DFT results

Ru(0001), with a quarter layer of O in hcp hollows (2×2), surface Ru atom (bonded to O and 9 Ru, and to Zr of the adsorbate; 1.2 Å below the adsorbate-free surface's top heavy atom) beside intact adsorbed ZrCl4, coverage 0.99 per nm²
functional: r2SCAN+rVV10
length of the Ru–O bond: 2.14 angstrom
length of the shortest ruthenium–ruthenium bond: 2.53 angstrom
d_max(Ru–Ru): 2.77 angstrom
r(Ru_surf–Zr_ads): 2.74 angstrom